First-principles data

DD-PBE0 on HSE06 geometries predicts that Ge on Si's site next to interstitial Si in diamond cubic Si (Fd-3m) (charge -1, spin 1/2, about Cs symmetry, nucleus: Si with 4 Si at 2.35 to 2.37 Å, 5.24 Å from the atom with the most spin, mean of 2 alike) (remark: probably depends on the cell's size; sensitive to the k-mesh) has a net spin on the atom (in its Voronoi cell) of 0.017 electrons.